{"formula": "Ti2Pd2Cu2GaAl", "sg": "P-4m2", "xc": "r2SCAN", "real part of the dielectric function at 633 nm": 3.1, "imaginary permittivity ε″ at 633 nm": 15}
{"formula": "cubic PuLuRa2O6", "sg": "Fm-3m", "xc": "r2SCAN", "me* [mₑ]": 25.00}
{"formula": "orthorhombic Al3Au4Sc2", "sg": "Cmce", "xc": "r2SCAN", "formation enthalpy [eV per atom]": -0.68}
{"formula": "MgCo5Ga4", "sg": "P4/mmm", "xc": "r2SCAN", "closest Co–Ga contact distance [angstrom]": 2.43, "closest Mg–Co contact distance [angstrom]": 2.63}